1. an O vacancy with added H near the interface of amorphous Al2O3 on amorphous In3GaZn2O8, 6.7 Å into the amorphous In3GaZn2O8 from interface 2: HISS (remark: one site in one model; shallow levels aren't counted; the passivant doesn't stay bonded at the defect; includes a wider rearrangement of the stack) equilibrium charge state over the entire bandgap of amorphous In3GaZn2O8 3 e
2. F-decorated O vacancy near the interface of amorphous HfO2 on amorphous In3GaZn2O8, distance from interface 1 into the amorphous In3GaZn2O8: 2.9 Å: HISS (remark: one site in one model; shallow levels aren't counted) equilibrium charge state over the entire bandgap of amorphous In3GaZn2O8 1 e